DFT results

Ca-Pt compound Ca5Pt2 [P-1, #2], scandium atom occupying a calcium lattice site (10-fold site), on 1 of 20 sublattice sites by PBEsol => substitutional energy 0.24 eV
Cd7ZnSe5Te3 [Pm, #6], phosphorus atom occupying a selenium lattice site (site 2 of 5), on 1 of 10 sublattice sites by r²SCAN => substitutional energy 2.06 eV
HgTe [P3221], Bi substituting for Hg, 1 in 12 by LDA => substitutional energy 0.28 eV
chalcopyrite AgInTe2, rhenium atom occupying a silver lattice site, on 1 of 10 sublattice sites by WC (remark: doubtful: it includes the strain energy of another functional's geometry) => substitutional energy 3.89 eV